Simulation summary

Within r²SCAN, Zr<sub>2</sub>PtSi (Amm2) is found to have an EFG tensor eigenvalue V<sub>zz</sub> for Pt of 15.8 ×10²¹ V/m², a (V<sub>xx</sub> − V<sub>yy</sub>)/V<sub>zz</sub> at the Pt site of 0.85, an EFG tensor eigenvalue V<sub>zz</sub> for Si of 0.37 ×10²¹ V/m² and a (V<sub>xx</sub> − V<sub>yy</sub>)/V<sub>zz</sub> at the Si site of 0.20.

Ba<sub>2</sub>BiSbSe<sub>5</sub> (Cmc2<sub>1</sub>) was studied in r2SCAN+rVV10, where its EFG tensor eigenvalue V<sub>zz</sub> for Bi equals -17.3 ×10²¹ V/m², its (V<sub>xx</sub> − V<sub>yy</sub>)/V<sub>zz</sub> at the Bi site equals 0.19, its absolute value of the nuclear quadrupole coupling constant of bismuth equals 176 MHz, its highest nuclear quadrupole resonance frequency of bismuth equals 29.3 MHz, its EFG tensor eigenvalue V<sub>zz</sub> for Sb equals -8.22 ×10²¹ V/m² and its (V<sub>xx</sub> − V<sub>yy</sub>)/V<sub>zz</sub> at the Sb site equals 0.08.

SrEuAu<sub>2</sub>Sb<sub>2</sub> (P-3m1) was studied in r2SCAN+rVV10, where its EFG tensor eigenvalue V<sub>zz</sub> for Eu equals 0.73 ×10²¹ V/m².

CaOsBr6 (C2/m) was studied in r2SCAN+rVV10, where its EFG tensor eigenvalue V<sub>zz</sub> for Os equals -36.4 ×10²¹ V/m² and its (V<sub>xx</sub> − V<sub>yy</sub>)/V<sub>zz</sub> at the Os site equals 0.06.

Within r²SCAN, Sr<sub>5</sub>Au<sub>2</sub>Zn (I4/mcm) is found to have an EFG tensor eigenvalue V<sub>zz</sub> for Au of -10.1 ×10²¹ V/m², a (V<sub>xx</sub> − V<sub>yy</sub>)/V<sub>zz</sub> at the Au site of 0.04, an absolute value of the nuclear quadrupole coupling constant of gold of 134 MHz, a highest nuclear quadrupole resonance frequency of gold of 66.9 MHz, an EFG tensor eigenvalue V<sub>zz</sub> for Zn of -0.40 ×10²¹ V/m² and an absolute value of the nuclear quadrupole coupling constant of zinc of 1.19 MHz.

osmium ditelluride (Pa-3) was studied in r²SCAN, where its EFG tensor eigenvalue V<sub>zz</sub> for Os equals -11.0 ×10²¹ V/m², its (V<sub>xx</sub> − V<sub>yy</sub>)/V<sub>zz</sub> at the Os site equals 0.00, its absolute value of the nuclear quadrupole coupling constant of osmium equals 229 MHz and its highest nuclear quadrupole resonance frequency of osmium equals 115 MHz.

Within r²SCAN, CaPtAgAl<sub>5</sub> (Imm2) is found to have an EFG tensor eigenvalue V<sub>zz</sub> for Pt of 1.61 ×10²¹ V/m² and a (V<sub>xx</sub> − V<sub>yy</sub>)/V<sub>zz</sub> at the Pt site of 0.87.

La<sub>2</sub>AuAl (P4/mmm) was studied in r²SCAN, where its EFG tensor eigenvalue V<sub>zz</sub> for Au equals -0.71 ×10²¹ V/m² and its (V<sub>xx</sub> − V<sub>yy</sub>)/V<sub>zz</sub> at the Au site equals 0.00.

Within r²SCAN, Ag<sub>5</sub>Au<sub>2</sub> (C2/c) is found to have an EFG tensor eigenvalue V<sub>zz</sub> for Au of 2.22 ×10²¹ V/m², a (V<sub>xx</sub> − V<sub>yy</sub>)/V<sub>zz</sub> at the Au site of 0.53, an absolute value of the nuclear quadrupole coupling constant of gold of 29.3 MHz and a highest nuclear quadrupole resonance frequency of gold of 15.3 MHz.

WTcIr<sub>2</sub> (Cmcm) was studied in r²SCAN, where its EFG tensor eigenvalue V<sub>zz</sub> for Ir equals -7.83 ×10²¹ V/m², its (V<sub>xx</sub> − V<sub>yy</sub>)/V<sub>zz</sub> at the Ir site equals 0.60, its absolute value of the nuclear quadrupole coupling constant of iridium equals 155 MHz and its highest nuclear quadrupole resonance frequency of iridium equals 81.8 MHz.

BiHgN (C2/m) was studied in r2SCAN+rVV10, where its EFG tensor eigenvalue V<sub>zz</sub> for Hg equals 45.9 ×10²¹ V/m² and its (V<sub>xx</sub> − V<sub>yy</sub>)/V<sub>zz</sub> at the Hg site equals 0.04.

CaMg2Au4 (I4/mmm) was studied in r²SCAN, where its EFG tensor eigenvalue V<sub>zz</sub> for Au equals 14.5 ×10²¹ V/m², its (V<sub>xx</sub> − V<sub>yy</sub>)/V<sub>zz</sub> at the Au site equals 0.37, its absolute value of the nuclear quadrupole coupling constant of gold equals 191 MHz and its highest nuclear quadrupole resonance frequency of gold equals 97.9 MHz.

Within r²SCAN, Mg<sub>8</sub>PtIn<sub>5</sub> (I-4m2) is found to have an EFG tensor eigenvalue V<sub>zz</sub> for Pt of 6.15 ×10²¹ V/m² and a (V<sub>xx</sub> − V<sub>yy</sub>)/V<sub>zz</sub> at the Pt site of 0.00.

Mg<sub>3</sub>PtAu (Fmmm) was studied in r²SCAN, where its EFG tensor eigenvalue V<sub>zz</sub> for Pt equals -34.0 ×10²¹ V/m², its (V<sub>xx</sub> − V<sub>yy</sub>)/V<sub>zz</sub> at the Pt site equals 0.31, its EFG tensor eigenvalue V<sub>zz</sub> for Au equals -22.6 ×10²¹ V/m², its (V<sub>xx</sub> − V<sub>yy</sub>)/V<sub>zz</sub> at the Au site equals 0.23, its absolute value of the nuclear quadrupole coupling constant of gold equals 299 MHz and its highest nuclear quadrupole resonance frequency of gold equals 151 MHz.

Within r²SCAN, Ca2PtZn5 (Cmcm) is found to have an EFG tensor eigenvalue V<sub>zz</sub> for Pt of 22.5 ×10²¹ V/m² and a (V<sub>xx</sub> − V<sub>yy</sub>)/V<sub>zz</sub> at the Pt site of 0.45.

Na2CdIrCl8 (P2/m) was studied in r2SCAN+rVV10, where its EFG tensor eigenvalue V<sub>zz</sub> for Ir equals -31.6 ×10²¹ V/m², its (V<sub>xx</sub> − V<sub>yy</sub>)/V<sub>zz</sub> at the Ir site equals 0.29, its absolute value of the nuclear quadrupole coupling constant of iridium equals 624 MHz and its highest nuclear quadrupole resonance frequency of iridium equals 317 MHz.